Simulation summary

When TaNbSb2O10 (Pm) (+2.4% biaxial strain in the (001) plane) is calculated with PBEsol, the calculated minimum direct band gap is 1.028 eV.